Computed values

Cd2MgTe4Zn (space group I-4)
functional: the study of doping limits (r2SCAN, against HSE06's band edges)
n-type doping limit (E_CBM − E_F): -0.05 eV
p-type doping limit above the VBM: -0.07 eV

CuMgO4V (space group Cmcm)
functional: the study of doping limits (r2SCAN, against HSE06's band edges)
n-type doping limit (E_CBM − E_F): 1.43 eV
p-type doping limit above the VBM: 0.17 eV
lower of the two doping limits, each measured into the gap from its band edge: 0.17 eV